r2SCAN+rVV10 run on CoSnF6 (R-3) finished: magnetic moment = 0.00 μB per atom
r2SCAN run on Sc17Mo3ReO36 (P1) (remark: the magnetic order is undecided) finished: magnetic moment = 0.04 μB per atom
r2SCAN run on ZrIn2Ga (I4/mmm) finished: magnetic moment = 0.00 μB per atom
r2SCAN run on RbAgZrS3 (Cmcm) finished: magnetic moment = 0.00 μB per atom
r2SCAN run on Pt5TlAs (P4/mmm) finished: magnetic moment = 0.00 μB per atom
r2SCAN+U run on Cu16In7RhO32 (C2) finished: magnetic moment = 0.00 μB per atom
PBEsol run on L12 titanium trialuminide finished: magnetic moment = 0.00 μB per atom
r2SCAN0 run on Sr4Ca11MgO16 (I4/mmm) finished: magnetic moment = 0.00 μB per atom
r2SCAN+D4 run on Ge3Te4 (R-3m) finished: magnetic moment = 0.00 μB per atom
r2SCAN run on AgCuHgGeS4 (I-4) finished: magnetic moment = 0.00 μB per atom
r2SCAN run on PrCuSn (P63mc) (remark: 4f moments left out) finished: magnetic moment = 0.00 μB per atom
r2SCAN+rVV10 run on ordered Ag2Cd0.75Zn0.25SiTe2Se2 (C2) finished: magnetic moment = 0.00 μB per atom
r2SCAN+rVV10 run on trigonal lithium niobate finished: magnetic moment = 0.00 μB per atom
r2SCAN+D4 run on Ti2PTe2 (R-3m) finished: magnetic moment = 0.00 μB per atom
r2SCAN+rVV10 run on RbCu2VS4 (Ama2) finished: magnetic moment = 0.00 μB per atom
r2SCAN run on TiMnGa2 (I4/mmm) finished: magnetic moment = 0.00 μB per atom